compound, space group, functional, remark, result
triclinic C5H5N3S, "P-1, No. 2", r²SCAN+D3(BJ), -, calculated smallest direct gap 2.117 eV
tetragonal intermetallic MgIrLi2, "I4/mmm, No. 139", DFT (PBEsol), -, lowest optical phonon at the zone centre (negative if imaginary) 133.2 cm⁻¹
Mo3VS8, P-6m2, SOGGA11, "doubtful: the run may have ended in a false, metastable or unconverged electronic or spin state", net moment 0.00 μB per atom
tetragonal intermetallic Co2Ag2Ru, "I4mm, No. 107", HSE03, -, net moment 1.14 μB per atom
orthorhombic titanium tungsten molybdenum sulfide (Ti2WMoS8), "Pmm2, No. 25", GFN1-xTB (tight binding), doubtful: it relaxed to a cell whose proportions differ from the given one's by over 8%, volume 17.2 Å³ per atom
hexagonal iron magnesium germanide (FeMg6Ge2), "P-62m, No. 189", r2SCAN meta-GGA, "doubtful: the run may have ended in a false, metastable or unconverged electronic or spin state; without LO-TO splitting", top optical phonon 313 cm⁻¹
KGaSe2, I-42d, PET-OMAD-S (machine-learned potential), without LO-TO splitting, top optical phonon 249 cm⁻¹
hexagonal tantalum niobium tungsten sulfide (TaNb2WS8), "P-6m2, No. 187", r²SCAN-L, -, density of states within about 0.4 eV of the Fermi level 0.525 states/eV per atom